Q: What does TASK give for C6H6S6 (space group P21/c) (at 6 GPa)?
A: The electron effective mass m* is 1.39 m_0.

Q: What does LDA give for rhombohedral Al₆Si₅ (space group R-3c, No. 167) (+2% uniaxial strain along [0001], other dimensions held)?
A: The electron effective mass m* is 0.23 m_0.

Q: What does HSE06 give for tetragonal Ir₅Ni₃ (space group I-4m2, No. 119) (-0.8% biaxial strain in the (001) plane)?
A: The theoretical bandgap energy is 0.00 eV.

Q: What does PET-OMat-S (machine-learned potential) give for monoclinic Zr₄HfWN₆ (space group C2/m, No. 12)?
A: The lowest zone-centre optic mode frequency (negative when imaginary) is 85.93 cm^-1.